Calculated properties

GaAlTe2Se in Cmc21, no. 36 | MACE-MPA-0+D3(BJ) (machine-learned potential) | E_f: -0.46 eV atom⁻¹
V3S2Se3Te in Cm, no. 8 | r2SCAN+D3(BJ) | E_f: -0.85 eV atom⁻¹
NaLiCd3O4 (sodium lithium cadmium oxide) in Cm, no. 8 | HSE | E_f: -1.21 eV atom⁻¹
Sc2GeSe4 in C2/m, no. 12 | r²SCAN | E_f: -1.41 eV atom⁻¹
Cu4ZrTe4 (copper zirconium telluride) in I-42m, no. 121 | PET-OMAD-S (machine-learned potential) | E_f: -0.27 eV atom⁻¹
AgSn intermetallic in Amm2, no. 38 | PBEsol+D3(BJ) (remark: doubtful: it includes the strain energy of another functional's geometry) | E_f: 0.07 eV atom⁻¹
In2SnS (indium tin sulfide) in I-42d, no. 122 | DFT-LDA | E_f: -0.23 eV atom⁻¹
LiNO2 in Imm2 | DFT-LDA | E_f: -1.28 eV atom⁻¹; vs experiment: LiNO2 (phase not stated): formation enthalpy = -372.4 kJ/mol (298 K)
ZrTa2MoB4 (zirconium tantalum molybdenum boride) in Pmm2, no. 25 | r²SCAN | E_f: -0.77 eV atom⁻¹
HfRh2Zn intermetallic in Fm-3m, no. 225 | rVV10 | E_f: -0.82 eV atom⁻¹
Cd2Si2PSb3 in C2, no. 5 | SG4 | E_f: 0.07 eV atom⁻¹
Mo2BP in P63/mmc, no. 194 | PET-OMAD-S (machine-learned potential) | E_f: -0.46 eV atom⁻¹
NbRu2Ti intermetallic in Fm-3m, no. 225 | PET-MAD-S 1.6 (machine-learned potential) | E_f: -0.56 eV atom⁻¹
α-Mg2C3 | vdW-DF3-opt1 | E_f: 0.09 eV atom⁻¹; vs experiment: formation enthalpy = 80 kJ/mol, or 0.166 eV/atom (298 K)
Mg4Sn3GeAs8 in P1, no. 1 | PET-OMAD-S (machine-learned potential) | E_f: -0.26 eV atom⁻¹
Ba2FeAuN (barium iron gold nitride) in P4/mmm, no. 123 | HSE | E_f: -0.50 eV atom⁻¹